RuF* dissociation to Ru* and F* on Ru(0001) at a preadsorbed O coverage of 11.8 nm⁻², surface cell area 1.02 nm² | RPBE//rev-vdW-DF2 (remark: the products may have a lower form, or attract; the top lies below the separated reactants or products) | reverse activation energy relative to the separately adsorbed products: -0.19 eV
surface reaction BH_ad → B_ad + H_ad on Mo(110) in the presence of 10.7 preadsorbed F per nm², surface cell area 1.12 nm² | r2SCAN+rVV10//rev-vdW-DF2 (remark: the same calculation in rev-vdW-DF2 missed its lab check on clean surfaces' barriers; the layer has a lower arrangement that the search missed; the barrier may be too high, as the path starts above the reactants' lowest state) | reverse activation energy relative to the separately adsorbed products: 0.55 eV | change in transition-state energy from the clean surface, with both energies relative to the gas: 0.55 eV